Q: What does HSE06 on r2SCAN geometries give for crystalline germanium (Fd-3m) with 6.8×10²⁰ cm⁻³ of antimony impurities occupying 1.56% of the lattice sites (periodically doped with neutral impurities, r2SCAN cell parameters from before doping, excluding SOC, CB edge read at the L point) (remark: this method missed its lab check; the sampled k-points may miss some valleys)?
A: The absorption-edge upshift ΔE (undoped host + jellium, same electron concentration n) is 0.438 eV, the Drude effective mass of the pure host with as many conduction electrons on a homogeneous positive background is 0.166 m0 and the Drude plasma frequency of the pristine host with the same electron concentration and a uniform compensating background is 2.38 eV.

Task: estimate the HSE06 on r2SCAN geometries result for ZnO (P63mc) with Hf on 6.25% of the Zn sites (2.6×10²¹ cm⁻³) (periodic array of neutral dopants, at the undoped r2SCAN lattice, no spin-orbit coupling) (remark: this method missed its lab check).
Answer: optical bandgap increase with EF raised rigidly in the undoped host bands to give the same electron count 2.791 eV, optical effective mass of the undoped host in the rigid-band approximation at the same electron concentration 0.668 m0 and bare plasma energy for the same number of electrons in the rigid bands of the undoped host 3.31 eV

Task: estimate the LAK on r2SCAN geometries result for InAs (F-43m) with Sn replacing 1.56% of the In atoms (2.8×10²⁰ cm⁻³) (without spin-orbit coupling, r2SCAN+rVV10 cell size and shape kept as before doping, periodically spaced neutral dopants) (remark: the same calculation in HSE06 missed its lab check).
Answer: optical bandgap increase with EF raised rigidly in the undoped host bands to give the same electron count 1.153 eV, optical effective mass of the undoped host in the rigid-band approximation at the same electron concentration 0.242 m0 and bare plasma energy for the same number of electrons in the rigid bands of the undoped host 1.26 eV

Q: What does LAK on r2SCAN geometries give for R3m-structured InGaZnO₄ with 7.7×10²⁰ Zr atoms per cubic centimeter in place of 6.25% of its Ga atoms (Ga/Zn layer-ordered crystal, periodic neutral dopants, pristine r2SCAN cell, no SOC) (remark: the same calculation in HSE06 missed its lab check)?
A: The optical bandgap increase with EF raised rigidly in the undoped host bands to give the same electron count is 0.979 eV, the optical effective mass of the undoped host in the rigid-band approximation at the same electron concentration is 0.394 m0 and the bare plasma energy for the same number of electrons in the rigid bands of the undoped host is 1.64 eV.

Task: estimate the HSE06 on r2SCAN geometries result for InP (F-43m) with S replacing 3.12% of the P atoms (6.1×10²⁰ cm⁻³) (without spin-orbit coupling, r2SCAN+rVV10 cell size and shape kept as before doping, periodically spaced neutral dopants) (remark: this method missed its lab check; the sampled k-points may miss some valleys).
Answer: absorption-edge upshift ΔE (undoped host + jellium, same electron concentration n) 1.061 eV, Drude effective mass of the pure host with as many conduction electrons on a homogeneous positive background 0.266 m0 and Drude plasma frequency of the pristine host with the same electron concentration and a uniform compensating background 1.78 eV

Task: estimate the DFT-r2SCAN result for GaAs (F-43m) with C on 3.12% of the As sites (6.9×10²⁰ cm⁻³) (periodic array of neutral dopants, at the undoped r2SCAN lattice, no spin-orbit coupling) (remark: the same calculation in HSE06 missed its lab check).
Answer: increase in the optical absorption threshold energy 0.242 eV, optical (conductivity) effective mass of holes 0.420 m0 and bare plasma frequency ωp 1.50 eV

Task: estimate the HSE06 on r2SCAN geometries result for SnO₂ (P42/mnm) doped on the Sn site at an atomic ratio Sb/(Sb + Sn) = 3.12% (8.6×10²⁰ cm⁻³) (non-SOC calculation, ordered array of neutral impurities, host at its undoped r2SCAN lattice constants) (remark: this method missed its lab check).
Answer: optical bandgap increase with EF raised rigidly in the undoped host bands to give the same electron count 1.295 eV, optical effective mass of the undoped host in the rigid-band approximation at the same electron concentration 0.361 m0 and bare plasma energy for the same number of electrons in the rigid bands of the undoped host 1.81 eV

Q: What does TASK on r2SCAN geometries give for Ge (Fd-3m) with Tl on 3.12% of the Ge sites (1.4×10²¹ cm⁻³) (periodic array of neutral dopants, at the undoped r2SCAN lattice, no spin-orbit coupling, conduction band edge taken at L) (remark: the same calculation in HSE06 missed its lab check)?
A: The absorption-edge blueshift for the pristine host with as many holes and a uniform compensating background is 0.988 eV, the optical mass m_opt with the acceptors replaced by host atoms and jellium at the same hole count is 0.299 m0 and the unscreened intraband plasma energy ħω_p of the undoped host cell charged with an equal number of holes in jellium is 2.51 eV.

Task: estimate the TASK on r2SCAN geometries result for R3m-phase InGaZnO₄ doped on the Ga site at Nb/(Nb + Ga) = 11.1 at.% (1.4×10²¹ Nb atoms/cm³) (ordered uncharged dopants of point symmetry m, crystal with separate gallium and zinc layers, r2SCAN-optimized lattice of the undoped material, spin-orbit effects ignored) (remark: the same calculation in HSE06 missed its lab check; another form is close in energy, and other methods may prefer it).
Answer: optical bandgap increase with EF raised rigidly in the undoped host bands to give the same electron count 1.265 eV, optical effective mass of the undoped host in the rigid-band approximation at the same electron concentration 0.476 m0 and bare plasma energy for the same number of electrons in the rigid bands of the undoped host 1.99 eV

Task: estimate the DFT-r2SCAN result for the P63mc phase of ZnO incorporating 1.2×10²¹ Ti atoms per cm³ in place of 2.78% of its Zn atoms (non-SOC calculation, ordered array of neutral impurities, host at its undoped r2SCAN lattice constants) (remark: the same calculation in HSE06 missed its lab check).
Answer: optical bandgap increase with EF raised rigidly in the undoped host bands to give the same electron count 1.891 eV, optical effective mass of the undoped host in the rigid-band approximation at the same electron concentration 0.566 m0 and bare plasma energy for the same number of electrons in the rigid bands of the undoped host 2.39 eV

Task: estimate the TASK on r2SCAN geometries result for crystalline germanium (Fd-3m) with 6.8×10²⁰ cm⁻³ of thallium impurities occupying 1.56% of the lattice sites (periodically doped with neutral impurities, r2SCAN cell parameters from before doping, excluding SOC, CB edge read at the L point) (remark: the same calculation in HSE06 missed its lab check).
Answer: absorption-edge blueshift for the pristine host with as many holes and a uniform compensating background 0.678 eV, optical mass m_opt with the acceptors replaced by host atoms and jellium at the same hole count 0.268 m0 and unscreened intraband plasma energy ħω_p of the undoped host cell charged with an equal number of holes in jellium 1.87 eV

Q: What does LAK on r2SCAN geometries give for hafnium-doped β-Ga₂O₃ (C2/m) at a doping level of 9.5×10²⁰ cm⁻³ (2.5% of the gallium sites) (neutral impurity under periodic boundary conditions, site surrounded by 6 O, cell held at the undoped r2SCAN lattice, without spin-orbit coupling) (remark: the same calculation in HSE06 missed its lab check)?
A: The optical bandgap increase with EF raised rigidly in the undoped host bands to give the same electron count is 1.027 eV, the optical effective mass of the undoped host in the rigid-band approximation at the same electron concentration is 0.427 m0 and the bare plasma energy for the same number of electrons in the rigid bands of the undoped host is 1.75 eV.